Simulation summary

## Ag₃InF₆ (R-3c)
r2SCAN meta-GGA results
field gradient Vzz (F): 5.93 ×10²¹ V/m²
field gradient's asymmetry (F): 0.37

## Ce₂Sc₂Si₂C (I4/mmm)
r2SCAN meta-GGA results
field gradient Vzz (Sc): -10.5 ×10²¹ V/m²
field gradient's asymmetry (Sc): 0.02
quadrupole coupling size (Sc): 56.0 MHz
highest NQR line (Sc): 12.0 MHz
field gradient Vzz (Si): -0.29 ×10²¹ V/m²
field gradient's asymmetry (Si): 0.00

## Ba₃LaNb₃O₁₂ (R3m)
r2SCAN meta-GGA results
field gradient Vzz (La): -4.78 ×10²¹ V/m²
field gradient's asymmetry (La): 0.00
quadrupole coupling size (La): 23.8 MHz
highest NQR line (La): 5.10 MHz

## Ca₄Sn₂N (I4₁/amd)
r2SCAN meta-GGA results
field gradient Vzz (Sn): -24.2 ×10²¹ V/m²
field gradient's asymmetry (Sn): 0.10
field gradient Vzz (N): -0.25 ×10²¹ V/m²
field gradient's asymmetry (N): 0.00
quadrupole coupling size (N): 0.123 MHz
highest NQR line (N): 0.093 MHz

## Ca₂Zn₂Ga (C2/c)
r2SCAN meta-GGA results
field gradient Vzz (Ca): 1.83 ×10²¹ V/m²
field gradient's asymmetry (Ca): 0.63
quadrupole coupling size (Ca): 1.81 MHz
highest NQR line (Ca): 0.371 MHz
field gradient Vzz (Zn): 2.61 ×10²¹ V/m²
field gradient's asymmetry (Zn): 0.58

## La₂AgAuZn₄ (Amm2)
r2SCAN meta-GGA results
field gradient Vzz (Ag): 11.3 ×10²¹ V/m²
field gradient's asymmetry (Ag): 0.38

## La2Au15Sn2 (R-3m)
r2SCAN meta-GGA results
field gradient Vzz (La): 4.55 ×10²¹ V/m²
field gradient's asymmetry (La): 0.00
quadrupole coupling size (La): 22.6 MHz
highest NQR line (La): 4.85 MHz
field gradient Vzz (Sn): -19.2 ×10²¹ V/m²
field gradient's asymmetry (Sn): 0.00

## MgCo₂F₆ (R3)
r2SCAN+U results
field gradient Vzz (Mg): 0.38 ×10²¹ V/m²
field gradient's asymmetry (Mg): 0.00
quadrupole coupling size (Mg): 1.85 MHz
highest NQR line (Mg): 0.555 MHz

## Hf₃NbAl₂C₂ (P3m1)
r2SCAN meta-GGA results
field gradient Vzz (Nb): -0.10 ×10²¹ V/m²
field gradient's asymmetry (Nb): 0.00
quadrupole coupling size (Nb): 0.767 MHz
highest NQR line (Nb): 0.128 MHz

## BaAg2NiF6 (P21/c)
r2SCAN+U results
field gradient Vzz (Ni): -2.22 ×10²¹ V/m²
field gradient's asymmetry (Ni): 0.83
quadrupole coupling size (Ni): 8.68 MHz
highest NQR line (Ni): 4.82 MHz

## CaAg2Al (R-3m)
r2SCAN meta-GGA results
field gradient Vzz (Al): 2.94 ×10²¹ V/m²
field gradient's asymmetry (Al): 0.00
quadrupole coupling size (Al): 10.4 MHz
highest NQR line (Al): 3.13 MHz

## Ir₂WAl (P4/mmm)
r2SCAN meta-GGA results
field gradient Vzz (W): 6.18 ×10²¹ V/m²
field gradient's asymmetry (W): 0.00
field gradient Vzz (Al): -0.14 ×10²¹ V/m²
field gradient's asymmetry (Al): 0.00
quadrupole coupling size (Al): 0.514 MHz
highest NQR line (Al): 0.154 MHz

## Na2PbCuF6 (P21/c)
r2SCAN+U results
field gradient Vzz (Na): 1.19 ×10²¹ V/m²
field gradient's asymmetry (Na): 0.85
quadrupole coupling size (Na): 3.00 MHz
highest NQR line (Na): 1.67 MHz
field gradient Vzz (Pb): -13.4 ×10²¹ V/m²
field gradient's asymmetry (Pb): 0.92

## tetragonal chalcocite (copper(I) sulfide)
r2SCAN meta-GGA results
field gradient Vzz (Cu): 5.62 ×10²¹ V/m²
field gradient's asymmetry (Cu): 0.45
quadrupole coupling size (Cu): 29.9 MHz
highest NQR line (Cu): 15.4 MHz
field gradient Vzz (S): -6.49 ×10²¹ V/m²
field gradient's asymmetry (S): 0.35

## Al₁₉CrO₃₀ (P1)
r2SCAN+U results
field gradient Vzz (Cr): 0.43 ×10²¹ V/m²
field gradient's asymmetry (Cr): 0.36
quadrupole coupling size (Cr): 1.55 MHz
highest NQR line (Cr): 0.791 MHz

## CsAcSnS₃ (P2₁/m)
r2SCAN+rVV10 results
field gradient Vzz (Sn): -14.4 ×10²¹ V/m²
field gradient's asymmetry (Sn): 0.04

## Ba6IrO2 (C2/c)
r2SCAN+rVV10 results
field gradient Vzz (O): 1.31 ×10²¹ V/m²
field gradient's asymmetry (O): 0.82
quadrupole coupling size (O): 0.811 MHz
highest NQR line (O): 0.221 MHz

## KTlHfTe₃ (P2₁/m)
r2SCAN+rVV10 results
field gradient Vzz (Hf): -6.13 ×10²¹ V/m²
field gradient's asymmetry (Hf): 0.08
quadrupole coupling size (Hf): 499 MHz
highest NQR line (Hf): 107 MHz

## C₁₂H₁₂Br₂CuN₂ (C2/c)
r2SCAN+rVV10 results
field gradient Vzz (N): -5.61 ×10²¹ V/m²
field gradient's asymmetry (N): 0.02
quadrupole coupling size (N): 2.77 MHz
highest NQR line (N): 2.09 MHz
field gradient Vzz (Cu): -10.2 ×10²¹ V/m²
field gradient's asymmetry (Cu): 0.05

## ScTiAl₆ (P-6m2)
r2SCAN meta-GGA results
field gradient Vzz (Sc): 2.10 ×10²¹ V/m²
field gradient's asymmetry (Sc): 0.00
quadrupole coupling size (Sc): 11.2 MHz
highest NQR line (Sc): 2.40 MHz
field gradient Vzz (Ti): -1.00 ×10²¹ V/m²
field gradient's asymmetry (Ti): 0.00

## CaCoRhAs₂ (I-4m2)
r2SCAN meta-GGA results
field gradient Vzz (Ca): -0.87 ×10²¹ V/m²
field gradient's asymmetry (Ca): 0.09
quadrupole coupling size (Ca): 0.858 MHz
highest NQR line (Ca): 0.184 MHz
field gradient Vzz (Co): -0.39 ×10²¹ V/m²
field gradient's asymmetry (Co): 0.06

## YIr (Pnma)
r2SCAN meta-GGA results
field gradient Vzz (Y): -4.11 ×10²¹ V/m²
field gradient's asymmetry (Y): 0.32

## C₁₇H₁₀ClN₃O₂ (P-1)
r2SCAN+rVV10 results
field gradient Vzz (Cl): 35.1 ×10²¹ V/m²
field gradient's asymmetry (Cl): 0.11
quadrupole coupling size (Cl): 69.4 MHz
highest NQR line (Cl): 34.8 MHz

## CaYCuAs₂ (P6₃mc)
r2SCAN meta-GGA results
field gradient Vzz (Ca): -0.12 ×10²¹ V/m²
field gradient's asymmetry (Ca): 0.00
quadrupole coupling size (Ca): 0.121 MHz
highest NQR line (Ca): 0.026 MHz
field gradient Vzz (Y): 0.56 ×10²¹ V/m²
field gradient's asymmetry (Y): 0.00

## Ba2ZnGeO (P21/m)
r2SCAN+rVV10 results
field gradient Vzz (Zn): 12.7 ×10²¹ V/m²
field gradient's asymmetry (Zn): 0.30
quadrupole coupling size (Zn): 37.4 MHz
highest NQR line (Zn): 11.0 MHz
field gradient Vzz (Ge): -2.74 ×10²¹ V/m²
field gradient's asymmetry (Ge): 0.93

## MgCu2In2 (Pmmn)
r2SCAN meta-GGA results
field gradient Vzz (Mg): -1.01 ×10²¹ V/m²
field gradient's asymmetry (Mg): 0.76
quadrupole coupling size (Mg): 4.85 MHz
highest NQR line (Mg): 1.34 MHz

## Fe3AlC (R-3m)
r2SCAN meta-GGA results
field gradient Vzz (Fe): -8.52 ×10²¹ V/m²
field gradient's asymmetry (Fe): 0.02
field gradient Vzz (Al): 0.56 ×10²¹ V/m²
field gradient's asymmetry (Al): 0.00
quadrupole coupling size (Al): 1.98 MHz
highest NQR line (Al): 0.594 MHz

## YScO₂(O₂) (Cm)
r2SCAN meta-GGA results
field gradient Vzz (Y): -1.35 ×10²¹ V/m²
field gradient's asymmetry (Y): 0.03
field gradient Vzz (Sc): -1.13 ×10²¹ V/m²
field gradient's asymmetry (Sc): 0.22
quadrupole coupling size (Sc): 6.00 MHz
highest NQR line (Sc): 1.28 MHz

## Ti₅WSn₂ (I4/mmm)
r2SCAN meta-GGA results
field gradient Vzz (W): 24.1 ×10²¹ V/m²
field gradient's asymmetry (W): 0.00
field gradient Vzz (Sn): -8.06 ×10²¹ V/m²
field gradient's asymmetry (Sn): 0.00

## CaLa₂F₈ (C2/m)
r2SCAN meta-GGA results
field gradient Vzz (Ca): -2.43 ×10²¹ V/m²
field gradient's asymmetry (Ca): 0.81
quadrupole coupling size (Ca): 2.39 MHz
highest NQR line (Ca): 0.477 MHz
field gradient Vzz (La): 8.17 ×10²¹ V/m²
field gradient's asymmetry (La): 0.22

## SrZn₂GaAl (I4mm)
r2SCAN meta-GGA results
field gradient Vzz (Al): 0.17 ×10²¹ V/m²
field gradient's asymmetry (Al): 0.00
quadrupole coupling size (Al): 0.610 MHz
highest NQR line (Al): 0.183 MHz

## Sr₂MgGa₃Al₄ (P-4m2)
r2SCAN meta-GGA results
field gradient Vzz (Sr): -2.35 ×10²¹ V/m²
field gradient's asymmetry (Sr): 0.99
quadrupole coupling size (Sr): 17.3 MHz
highest NQR line (Sr): 2.64 MHz
field gradient Vzz (Mg): -1.69 ×10²¹ V/m²
field gradient's asymmetry (Mg): 0.00